Calculated properties

formula & space group & method & result \\
\hline
SrCeBr$_{6}$ & C2/m, No. 12 & r2SCAN+rVV10 & nearest neighbours (Ce–Br) 2.77 Å; nearest neighbours (Sr–Br) 3.02 Å \\
Ca5NpN5 & C2/m & r²SCAN & nearest neighbours (Np–N) 2.13 Å; nearest neighbours (Ca–N) 2.41 Å \\
C$_{14}$H$_{13}$AgBF$_{4}$N$_{5}$ & P$\bar{1}$, No. 2 & r2SCAN+rVV10 & nearest neighbours (C–H) 1.08 Å; nearest neighbours (C–N) 1.16 Å; nearest neighbours (C–C) 1.38 Å; nearest neighbours (B–F) 1.40 Å; nearest neighbours (Ag–N) 2.13 Å \\
BiSn$_{4}$Te$_{7}$ & P$\bar{3}$m1, No. 164 & r2SCAN+rVV10 & nearest neighbours (Sn–Te) 2.96 Å; nearest neighbours (Bi–Te) 3.14 Å \\
Tb$_{4}$Co$_{2}$C$_{3}$ & P2/m, No. 10 & r²SCAN & nearest neighbours (Co–C) 1.81 Å; nearest neighbours (Tb–C) 2.39 Å \\
BaAu2Ga5 & Immm & r²SCAN & nearest neighbours (Au–Ga) 2.50 Å; nearest neighbours (Ba–Au) 3.47 Å \\
WNiIr & Imm2, No. 44 & r²SCAN & nearest neighbours (W–Ir) 2.64 Å; nearest neighbours (W–Ni) 2.65 Å \\
Y6AgAu5 & Cmmm & r²SCAN & nearest neighbours (Y–Au) 3.03 Å; nearest neighbours (Y–Ag) 3.12 Å \\
Rb$_{2}$CdTiS$_{4}$ & Pmmn, No. 59 & r2SCAN+rVV10 & nearest neighbours (Ti–S) 2.22 Å; nearest neighbours (Cd–S) 2.50 Å; nearest neighbours (Rb–S) 3.28 Å \\
C$_{12}$H$_{9}$BBr$_{6}$MoN$_{4}$O$_{2}$ & P$\bar{1}$, No. 2 & r2SCAN+rVV10 & nearest neighbours (C–H) 1.08 Å; nearest neighbours (C–O) 1.16 Å; nearest neighbours (B–H) 1.19 Å; nearest neighbours (C–N) 1.33 Å; nearest neighbours (C–C) 1.39 Å; nearest neighbours (C–Br) 1.85 Å \\
C$_{4}$H$_{7}$O$_{2}$N & P2$_{1}$, No. 4 & r2SCAN+rVV10 & nearest neighbours (H–N) 1.04 Å; nearest neighbours (C–H) 1.09 Å; nearest neighbours (C–O) 1.26 Å \\
Pd6BiSb & Pmma & r²SCAN & nearest neighbours (Pd–Sb) 2.79 Å; nearest neighbours (Pd–Pd) 2.82 Å; nearest neighbours (Pd–Bi) 2.87 Å \\
Nb5Pd4Pt & P4/mmm & r²SCAN & nearest neighbours (Nb–Nb) 2.80 Å; nearest neighbours (Pd–Pd) 2.80 Å; nearest neighbours (Pt–Pt) 2.80 Å \\
K4Mo5O15(SeO3)2·2H2O & C2 & r²SCAN & nearest neighbours (H–O) 0.97 Å; nearest neighbours (Se–O) 1.67 Å; nearest neighbours (Mo–O) 1.71 Å; nearest neighbours (K–O) 2.66 Å \\
AgSnSbTe3 & P21/m & r2SCAN+rVV10 & nearest neighbours (Ag–Te) 2.80 Å; nearest neighbours (Sb–Te) 2.89 Å; nearest neighbours (Sn–Te) 3.12 Å \\
In$_{3}$Bi$_{2}$ & C2/c, No. 15 & r2SCAN+rVV10 & nearest neighbours (In–Bi) 3.05 Å; nearest neighbours (In–In) 3.15 Å \\
Y$_{2}$Fe$_{2}$Si$_{2}$B & C2/m, No. 12 & r²SCAN & nearest neighbours (Fe–B) 1.87 Å; nearest neighbours (Fe–Si) 2.28 Å; nearest neighbours (Y–B) 2.63 Å \\
Ca$_{2}$Ag$_{2}$Ga$_{3}$ & C2/m, No. 12 & r²SCAN & nearest neighbours (Ga–Ga) 2.62 Å; nearest neighbours (Ag–Ga) 2.72 Å; nearest neighbours (Ca–Ag) 3.06 Å \\
WNi9Ge2 & P4/mmm & r²SCAN & nearest neighbours (Ni–Ge) 2.47 Å; nearest neighbours (Ni–Ni) 2.51 Å; nearest neighbours (W–Ni) 2.52 Å \\
Ca$_{3}$Mg$_{2}$Zn & Cmcm, No. 63 & r²SCAN & nearest neighbours (Mg–Zn) 2.90 Å; nearest neighbours (Ca–Zn) 3.04 Å \\
Cs$_{3}$YU$_{2}$Te$_{6}$ & C2/m, No. 12 & r2SCAN+rVV10 & nearest neighbours (Y–Te) 3.12 Å; nearest neighbours (U–Te) 3.19 Å; nearest neighbours (Cs–Te) 3.77 Å \\
LiTl2SbSe4 & I-4 & r2SCAN+rVV10 & nearest neighbours (Sb–Se) 2.50 Å; nearest neighbours (Li–Se) 2.51 Å; nearest neighbours (Tl–Se) 3.20 Å \\
Ta2WZn & P4/mmm & r²SCAN & nearest neighbours (Ta–W) 2.77 Å; nearest neighbours (Ta–Zn) 2.78 Å \\
Ta$_{12}$O$_{29}$(AsO$_{4}$) & C2, No. 5 & r²SCAN & nearest neighbours (As–O) 1.68 Å; nearest neighbours (Ta–O) 1.81 Å \\
La$_{2}$RhS & Cmcm, No. 63 & r2SCAN+rVV10 & nearest neighbours (La–S) 2.90 Å; nearest neighbours (La–Rh) 2.93 Å \\
TiPd2Cu & P4/mmm & r²SCAN & nearest neighbours (Pd–Cu) 2.65 Å; nearest neighbours (Ti–Pd) 2.68 Å \\
MnZrTiSe$_{4}$ & Cm, No. 8 & r²SCAN & nearest neighbours (Ti–Se) 2.61 Å; nearest neighbours (Mn–Se) 2.62 Å; nearest neighbours (Zr–Se) 2.64 Å \\
C$_{9}$H$_{10}$ClNO$_{2}$ & P$\bar{1}$, No. 2 & r2SCAN+rVV10 & nearest neighbours (H–Cl) 2.11 Å \\
YTa$_{4}$C$_{4}$ & I4/m, No. 87 & r²SCAN & nearest neighbours (Ta–C) 2.12 Å; nearest neighbours (Y–C) 2.41 Å \\
CsRu(NH$_{3}$)$_{6}$(ClO$_{4}$)$_{2}$Cl$_{2}$ & R$\bar{3}$, No. 148 & r2SCAN+rVV10 & nearest neighbours (N–H) 1.02 Å; nearest neighbours (O–Cl) 1.45 Å; nearest neighbours (Ru–N) 2.11 Å; nearest neighbours (H–Cl) 2.35 Å; nearest neighbours (Cs–O) 3.06 Å \\
Hf$_{2}$MnCu & Fm$\bar{3}$m, No. 225 & r²SCAN & nearest neighbours (Hf–Cu) 2.75 Å; nearest neighbours (Hf–Mn) 2.75 Å \\
AuScS$_{2}$ & P2/c, No. 13 & r²SCAN & nearest neighbours (Au–S) 2.31 Å; nearest neighbours (Sc–S) 2.57 Å \\